We ran DFT (r2SCAN) on SrLa2PtO6 (P2_1/c, monoclinic) and found that its electrons per atom (filled shells, O 2p) is 4.9 and its band centre from the valence band top (filled shells, O 2p) is -2.70 eV.
When BiAlTeCl4 (I-4) is calculated with r2SCAN+rVV10, the electrons per atom (filled shells, Bi 6s) is 1.9, the band centre from the valence band top (filled shells, Bi 6s) is -9.84 eV, the electrons per atom (filled shells, Bi 6p) is 2.3, the electrons per atom (filled shells, Al 3p) is 1.5, the electrons per atom (filled shells, Te 5s) is 1.9 and the band centre from the valence band top (filled shells, Te 5s) is -9.69 eV.
We ran r2SCAN+rVV10 on C8H12N2O2 (P2_1/c, monoclinic) and found that its electrons per atom (filled shells, C 2p) is 2.8, its band centre from the valence band top (filled shells, C 2p) is -5.54 eV, its electrons per atom (filled shells, H 1s) is 0.6, its band centre from the valence band top (filled shells, H 1s) is -5.36 eV, its electrons per atom (filled shells, O 2p) is 4.5 and its band centre from the valence band top (filled shells, O 2p) is -2.89 eV.
When LaPd6Ga4 (P-6m2) is calculated with DFT (r2SCAN), the electrons per atom (filled shells, La 5d) is 2.0, the band centre from the Fermi level (filled shells, La 5d) is -2.71 eV, the electrons per atom (filled shells, La 4f) is 0.2, the band centre from the Fermi level (filled shells, La 4f) is -2.15 eV, the electrons per atom (filled shells, Pd 4d) is 9.3 and the band centre from the Fermi level (filled shells, Pd 4d) is -3.35 eV.
We ran r2SCAN+rVV10 on ZnAu2GeTe4 (I-42m, tetragonal) and found that its electrons per atom (filled shells, Ge 4p) is 2.4, its electrons per atom (filled shells, Te 5s) is 1.8, its band centre from the Fermi level (filled shells, Te 5s) is -12.03 eV, its electrons per atom (filled shells, Te 5p) is 4.5 and its band centre from the Fermi level (filled shells, Te 5p) is -3.53 eV.
We ran r2SCAN+rVV10 on C16H20O3 (P-1, triclinic) and found that its electrons per atom (filled shells, C 2p) is 2.8, its band centre from the valence band top (filled shells, C 2p) is -5.05 eV, its electrons per atom (filled shells, H 1s) is 0.6, its band centre from the valence band top (filled shells, H 1s) is -5.20 eV, its electrons per atom (filled shells, O 2p) is 4.5 and its band centre from the valence band top (filled shells, O 2p) is -4.22 eV.
When Fr2Se2 (Immm, orthorhombic) is calculated with r2SCAN+rVV10, the electrons per atom (filled shells, Se 4p) is 4.8 and the band centre from the valence band top (filled shells, Se 4p) is -1.85 eV.
When Sc2CuN (Cmcm, orthorhombic) is calculated with DFT (r2SCAN), the electrons per atom (filled shells, Sc 3d) is 1.7, the band centre from the Fermi level (filled shells, Sc 3d) is -2.44 eV, the electrons per atom (filled shells, Cu 3d) is 9.7, the band centre from the Fermi level (filled shells, Cu 3d) is -3.12 eV, the electrons per atom (filled shells, N 2p) is 4.2 and the band centre from the Fermi level (filled shells, N 2p) is -3.95 eV.
When CrMn5Fe2 (I4/mmm, tetragonal) is calculated with DFT (r2SCAN), the electrons per atom (filled shells, Cr 3d) is 5.0, the band centre from the Fermi level (filled shells, Cr 3d) is -2.79 eV, the electrons per atom (filled shells, Mn 3d) is 5.7, the band centre from the Fermi level (filled shells, Mn 3d) is -3.02 eV, the electrons per atom (filled shells, Fe 3d) is 6.8 and the band centre from the Fermi level (filled shells, Fe 3d) is -2.33 eV.
We ran DFT (r2SCAN) on CuP2S6 (C2/c, monoclinic) and found that its electrons per atom (filled shells, Cu 3d) is 9.6, its band centre from the Fermi level (filled shells, Cu 3d) is -2.04 eV, its electrons per atom (filled shells, P 3p) is 2.8, its electrons per atom (filled shells, S 3p) is 4.5 and its band centre from the Fermi level (filled shells, S 3p) is -2.93 eV.
We ran r2SCAN+rVV10 on C7H14AgF3O3S4Si (P2_1, monoclinic) and found that its electrons per atom (filled shells, C 2p) is 3.1, its band centre from the valence band top (filled shells, C 2p) is -5.23 eV, its electrons per atom (filled shells, O 2p) is 4.8, its band centre from the valence band top (filled shells, O 2p) is -4.19 eV, its electrons per atom (filled shells, S 3p) is 3.3 and its band centre from the valence band top (filled shells, S 3p) is -3.99 eV.
We ran r2SCAN+U on K4YNp3O12 (C2/m, monoclinic) and found that its electrons per atom (filled shells, Np 5f) is 3.6, its band centre from the valence band top (filled shells, Np 5f) is -2.09 eV, its electrons per atom (filled shells, O 2p) is 4.7 and its band centre from the valence band top (filled shells, O 2p) is -2.85 eV.
We ran DFT (r2SCAN) on K4Tl3AuO8 (C2/m) and found that its electrons per atom (filled shells, K 3p) is 5.9, its band centre from the valence band top (filled shells, K 3p) is -12.60 eV, its electrons per atom (filled shells, Tl 6s) is 0.9, its band centre from the valence band top (filled shells, Tl 6s) is -5.07 eV, its electrons per atom (filled shells, Tl 6p) is 0.7 and its band centre from the valence band top (filled shells, Tl 6p) is -2.67 eV.
When Tl2HfI4Br2 (C2/m, monoclinic) is calculated with r2SCAN+rVV10, the electrons per atom (filled shells, Tl 6s) is 2.0, the band centre from the valence band top (filled shells, Tl 6s) is -4.08 eV, the electrons per atom (filled shells, Tl 6p) is 0.8, the electrons per atom (filled shells, Hf 5d) is 2.6, the electrons per atom (filled shells, I 5p) is 5.2 and the band centre from the valence band top (filled shells, I 5p) is -1.47 eV.
When TlCuScF6 (C2, monoclinic) is calculated with r2SCAN+U, the electrons per atom (filled shells, Sc 3d) is 1.0, the band centre from the valence band top (filled shells, Sc 3d) is -3.53 eV, the electrons per atom (filled shells, F 2p) is 5.6 and the band centre from the valence band top (filled shells, F 2p) is -2.99 eV.
When Pt2Au13 (P-1, triclinic) is calculated with DFT (r2SCAN), the electrons per atom (filled shells, Pt 5d) is 9.2, the band centre from the Fermi level (filled shells, Pt 5d) is -2.48 eV, the electrons per atom (filled shells, Au 5d) is 9.8 and the band centre from the Fermi level (filled shells, Au 5d) is -4.27 eV.
When BaMnSnS4 (Fdd2) is calculated with r2SCAN+rVV10, the electrons per atom (filled shells, Sn 5p) is 2.0, the electrons per atom (filled shells, S 3p) is 5.0 and the band centre from the valence band top (filled shells, S 3p) is -2.24 eV.
When La2Cr3O12 (Fddd) is calculated with DFT (r2SCAN), the electrons per atom (filled shells, La 5d) is 1.0, the band centre from the valence band top (filled shells, La 5d) is -2.71 eV, the electrons per atom (filled shells, La 4f) is 0.2, the band centre from the valence band top (filled shells, La 4f) is -1.68 eV, the electrons per atom (filled shells, Cr 3d) is 3.9 and the band centre from the valence band top (filled shells, Cr 3d) is -3.56 eV.
We ran r2SCAN+rVV10 on TlIn2SnBr5 (Cmc2_1, orthorhombic) and found that its electrons per atom (filled shells, Sn 5s) is 2.0, its band centre from the valence band top (filled shells, Sn 5s) is -5.37 eV, its electrons per atom (filled shells, Sn 5p) is 1.4, its electrons per atom (filled shells, Br 4p) is 5.3 and its band centre from the valence band top (filled shells, Br 4p) is -2.63 eV.
When NaP5 (Pnma, orthorhombic) is calculated with DFT (r2SCAN), the electrons per atom (filled shells, P 3p) is 3.4 and the band centre from the valence band top (filled shells, P 3p) is -3.66 eV.
We ran r2SCAN+rVV10 on Rb3Dy3NpS8 (R-3m, rhombohedral) and found that its electrons per atom (filled shells, S 3p) is 4.8 and its band centre from the valence band top (filled shells, S 3p) is -1.82 eV.
We ran r2SCAN+rVV10 on Ag2AlAsSe4 (I-4, tetragonal) and found that its electrons per atom (filled shells, Se 4p) is 4.6 and its band centre from the valence band top (filled shells, Se 4p) is -3.30 eV.
When K3SrIn3I8 (R-3m, rhombohedral) is calculated with r2SCAN+rVV10, the electrons per atom (filled shells, K 3p) is 6.0, the band centre from the valence band top (filled shells, K 3p) is -13.39 eV, the electrons per atom (filled shells, In 5s) is 2.0, the band centre from the valence band top (filled shells, In 5s) is -2.53 eV, the electrons per atom (filled shells, In 5p) is 0.9 and the electrons per atom (filled shells, I 5p) is 5.5.
We ran r2SCAN+rVV10 on RbPbScCl6 (P-31c, trigonal) and found that its electrons per atom (filled shells, Rb 4p) is 6.0, its band centre from the valence band top (filled shells, Rb 4p) is -8.67 eV, its electrons per atom (filled shells, Pb 6s) is 2.0, its band centre from the valence band top (filled shells, Pb 6s) is -5.55 eV, its electrons per atom (filled shells, Pb 6p) is 1.2 and its electrons per atom (filled shells, Sc 3d) is 1.5.
We ran DFT (r2SCAN) on SrNi12B6 (R-3m) and found that its electrons per atom (filled shells, Ni 3d) is 8.8, its band centre from the Fermi level (filled shells, Ni 3d) is -2.42 eV, its electrons per atom (filled shells, B 2p) is 2.8 and its band centre from the Fermi level (filled shells, B 2p) is -4.53 eV.
We ran DFT (r2SCAN) on La3Ir3Zn2 (Cmcm, orthorhombic) and found that its electrons per atom (filled shells, Zn 3d) is 9.9 and its band centre from the Fermi level (filled shells, Zn 3d) is -7.16 eV.
We ran DFT (r2SCAN) on Ba4TiRu3O12 (R-3m, rhombohedral) and found that its electrons per atom (filled shells, Ba 5p) is 5.9, its band centre from the valence band top (filled shells, Ba 5p) is -12.03 eV, its electrons per atom (filled shells, Ti 3d) is 2.0, its band centre from the valence band top (filled shells, Ti 3d) is -4.40 eV, its electrons per atom (filled shells, Ru 4d) is 5.9 and its band centre from the valence band top (filled shells, Ru 4d) is -3.78 eV.
When RhIrPd (P-3m1) is calculated with DFT (r2SCAN), the electrons per atom (filled shells, Rh 4d) is 8.1, the band centre from the Fermi level (filled shells, Rh 4d) is -2.95 eV, the electrons per atom (filled shells, Ir 5d) is 7.8, the band centre from the Fermi level (filled shells, Ir 5d) is -4.00 eV, the electrons per atom (filled shells, Pd 4d) is 9.3 and the band centre from the Fermi level (filled shells, Pd 4d) is -2.81 eV.
We ran r2SCAN+U on LuCo2CmO6 (Pmc2_1, orthorhombic) and found that its electrons per atom (filled shells, Cm 6d) is 1.2, its band centre from the valence band top (filled shells, Cm 6d) is -3.71 eV, its electrons per atom (filled shells, Cm 5f) is 7.1, its band centre from the valence band top (filled shells, Cm 5f) is -0.74 eV, its electrons per atom (filled shells, O 2p) is 4.9 and its band centre from the valence band top (filled shells, O 2p) is -3.26 eV.
We ran DFT (r2SCAN) on MnRhCuSn (F-43m, cubic) and found that its electrons per atom (filled shells, Mn 3d) is 5.5, its band centre from the Fermi level (filled shells, Mn 3d) is -3.15 eV, its electrons per atom (filled shells, Rh 4d) is 8.6, its band centre from the Fermi level (filled shells, Rh 4d) is -2.66 eV, its electrons per atom (filled shells, Cu 3d) is 9.8 and its band centre from the Fermi level (filled shells, Cu 3d) is -3.50 eV.
We ran DFT (r2SCAN) on BiCdIrO6 (P-31c, trigonal) and found that its electrons per atom (filled shells, Ir 5d) is 6.1, its band centre from the valence band top (filled shells, Ir 5d) is -4.63 eV, its electrons per atom (filled shells, O 2p) is 4.9 and its band centre from the valence band top (filled shells, O 2p) is -3.27 eV.
When InHfRuO6 (P42nm) is calculated with DFT (r2SCAN), the electrons per atom (filled shells, Ru 4d) is 5.5, the band centre from the valence band top (filled shells, Ru 4d) is -4.16 eV, the electrons per atom (filled shells, O 2p) is 4.9 and the band centre from the valence band top (filled shells, O 2p) is -2.90 eV.